Computed values

r2SCAN+rVV10 predicts that Sr$_{2}$TiSnO$_{6}$ [No. 87] (remark: doubtful: it includes the strain energy of another functional's geometry) has an E$_{f}$ of -3.1 eV/atom.

DFT-PBE gives GaAlNSb [Pmm2] a N(E) within ~0.2 eV of E$_{F}$ of 0.317 states/eV per atom and an average band velocity magnitude at E$_{F}$ of 7.434 10⁵ m/s.